r²SCAN gives La2Pd2Pt6P (space group Amm2) a resistivity times mean free path along worst axis of 33.8 ×10⁻¹⁶ Ω m².
r²SCAN+rVV10 predicts that Ba2RhAs (space group Amm2, no. 38) has an energy of formation of -0.83 eV/atom.
r²SCAN gives La4Co3Ge8 (space group Pmm2, no. 25) a states at the Fermi level per eV per atom of its element (La 5d) of 0.46, a states at the Fermi level per eV per atom of its element (La 4f) of 0.073, a states at the Fermi level per eV per atom of its element (Co 3d) of 0.95, a states at the Fermi level per eV per atom of its element (Ge 4s) of 0.026 and a states at the Fermi level per eV per atom of its element (Ge 4p) of 0.24.
r²SCAN gives CdPtRh2O6 (space group Cmmm, no. 65) an energy of formation of -0.96 eV/atom.
r²SCAN gives ScRu4Sn6 (space group I-42m) a wavelength (dip in reflectance) of 660 nm and a reflectance (dip in reflectance) of 43 %.
r²SCAN predicts that Ba2Cd3In (space group Cm, no. 8) has a mean Bader charge (Ba) of 1.19 e, a mean Bader charge (Cd) of -0.55 e and a mean Bader charge (In) of -0.72 e.
r²SCAN predicts that Rh2HfGe (space group Cmcm, no. 63) has an interband ε2 (3 eV) of 13 and an interband ε2 (5 eV) of 13.
r²SCAN gives SrNiRh2Ga4 (space group R-3m, no. 166) an interband ε2 (0.5 eV) of 49, an interband ε2 (0.75 eV) of 32, an interband ε2 (1 eV) of 32, an interband ε2 (1.25 eV) of 23, an interband ε2 (1.5 eV) of 21 and an interband ε2 (2 eV) of 12.
r²SCAN gives Sc4Ga2O (space group P21/m, no. 11) a nearest neighbours (Sc–O) of 2.02 Å and a nearest neighbours (Sc–Ga) of 2.79 Å.
r²SCAN+rVV10 gives Bi2Ge2Se5 (space group P-3m1, no. 164) a field gradient Vzz (Bi) of -0.158 ×10²¹ V/m², a field gradient's asymmetry (Bi) of 0.00, a quadrupole coupling size (Bi) of 1.61 MHz, a highest NQR line (Bi) of 0.269 MHz, a field gradient Vzz (Ge) of 0.165 ×10²¹ V/m² and a field gradient's asymmetry (Ge) of 0.00.
r²SCAN+rVV10 gives C13H10BrF3N2O2 (space group P-1, no. 2) an energy of formation of -0.38 eV/atom.
r²SCAN+rVV10 predicts that C12H16CaK2N12O16 (space group C2/m, no. 12) has a bulk modulus of 31 GPa.
r²SCAN predicts that Ti2Co3Ga (space group P-3m1, no. 164) has a resistivity times mean free path along worst axis of 27.9 ×10⁻¹⁶ Ω m² and a spin polarisation of current of 100 %.
r²SCAN gives Rb3CdB5O10 (space group P21/c) a field gradient Vzz (Cd) of 8.73 ×10²¹ V/m² and a field gradient's asymmetry (Cd) of 0.68.
r²SCAN predicts that V6NiSb (space group Pm-3, no. 200) has an elastic constant (C11) of 337 GPa, an elastic constant (C12) of 114 GPa and an elastic constant (C44) of 77.9 GPa.
r²SCAN+rVV10 predicts that C21H14BrNO (space group P-1, no. 2) has a field gradient Vzz (O) of 16.0 ×10²¹ V/m², a field gradient's asymmetry (O) of 0.13, a quadrupole coupling size (O) of 9.88 MHz, a highest NQR line (O) of 2.95 MHz, a field gradient Vzz (N) of -6.82 ×10²¹ V/m² and a field gradient's asymmetry (N) of 0.58.
r²SCAN predicts that Ba2PtSn6 (space group P-3m1, no. 164) has an electrons per atom (filled shells, Sn 5p) of 2.8 and a band centre from the Fermi level (filled shells, Sn 5p) of -2.76 eV.
r²SCAN gives fluorite-type samarium dihydride (remark: metallic, and in good metals electrons carry most of the heat) a bulk over shear modulus of 1.59, a longitudinal sound speed of 4.74 km/s, a transverse sound speed of 2.77 km/s, a mean sound speed of 3.07 km/s, a Debye temperature of 390 K and a minimum lattice thermal conductivity of 1.0 W/(m K).
r²SCAN predicts that NaTl(BF4)2 (space group P-3, no. 147) has a mean Bader basin volume (Na) of 8.2 Å³, a mean Bader basin volume (Tl) of 29.3 Å³, a mean Bader basin volume (B) of 1.0 Å³ and a mean Bader basin volume (F) of 16.1 Å³.
r²SCAN gives BaOsGa3 (space group Pm-3m) a unscreened plasma energy of free electrons of 2.92 eV, a lowest plasmon of 12.62 eV, an interband onset of 0.43 eV, a sunlight absorbed by an opaque piece of 62 %, a daylight through a 10 nm film of 35 % and a mean interband ε2 from 800 to 2500 nm of 7.1.
r²SCAN gives Zn7Ga3 (space group P-1, no. 2) a nearest neighbours (Zn–Zn) of 2.50 Å, a nearest neighbours (Ga–Ga) of 2.52 Å and a nearest neighbours (Zn–Ga) of 2.52 Å.
r²SCAN+rVV10 predicts that CsNbNiSe3 (space group P21/m, no. 11) has an energy of formation of -1.01 eV/atom.
r²SCAN predicts that Ti3C2Sb (space group P63/mmc, no. 194) has a volume of 13.2 Å³/atom.
r²SCAN gives SrMg2Ga6 (space group Immm, no. 71) a resistivity times mean free path along worst axis of 34.3 ×10⁻¹⁶ Ω m².